Calculated properties

LiFeSi2O6 (space group C2/c) was studied in r²SCAN+rVV10 (remark: not the ground state), where its largest atomic spin magnetic moment equals 4.050 Bohr magnetons. Within r2SCAN, a (111) slab of Cs2MnBr6 (space group Fm-3m) (12.2 Å slab) is found to have a largest atomic spin magnetic moment of 3.265 Bohr magnetons. A tantalum-on-tin substitution in 2H-SnS2 (space group P-3m1) (1 of 9 replaced) was studied in r²SCAN+rVV10, where its largest atomic spin magnetic moment equals 0.398 Bohr magnetons. A neutral copper vacancy in CsLiCu2Br4 (space group I222) (32 atoms per supercell) was studied in LDA, where its largest atomic spin magnetic moment equals 0.325 Bohr magnetons.